PET-OMat-S (machine-learned potential) predicts that Ta3Ni4 in R-3 has a volume of 14.0 Å³ per atom.

DFT-PBEsol gives Mo3Ru3Co in R3m (-1.5% biaxial strain in the (0001) plane) a volume of 13.5 Å³ per atom.